DFT results

When the P-B pair (P_Si–B_Si) in β-Si3N4 (charge state 0, C1 symmetry) is calculated with PBEsol at r2SCAN's lattice, the average P–N bond length over 4 bonds to the defect P is 1.668 Å and the average B–N bond length over 3 bonds to the defect B is 1.584 Å.